First-principles data

When GaZnBaGe2 (I-4m2) is calculated with r2SCAN, the ρλ product along the least favorable axis is 82.1 ×10⁻¹⁶ Ω m². When Ag6AlSn (P4/mmm) is calculated with r2SCAN, the ρλ product along the least favorable axis is 10.5 ×10⁻¹⁶ Ω m². When Rh6YLaB4 (Pmmm) is calculated with r2SCAN, the ρλ product along the least favorable axis is 30.8 ×10⁻¹⁶ Ω m². We ran r2SCAN on Al3Au2Ba (C2/m) and found that its ρλ product along the least favorable axis is 35.6 ×10⁻¹⁶ Ω m². When Ni10TbSi2 (P4/nmm) is calculated with r2SCAN, the ρλ product along the least favorable axis is 18.4 ×10⁻¹⁶ Ω m² and the spin polarisation of the current is 33 %. We ran r2SCAN on PtRh5V2 (Amm2) and found that its ρλ product along the least favorable axis is 12.0 ×10⁻¹⁶ Ω m². When SnInPd4Y2 (P-3m1) is calculated with r2SCAN, the ρλ product along the least favorable axis is 20.9 ×10⁻¹⁶ Ω m². We ran r2SCAN+U on HfCoSr2O6 (P4/mmm) and found that its ρλ product along the least favorable axis is 104 ×10⁻¹⁶ Ω m² and its spin polarisation of the current is 100 %.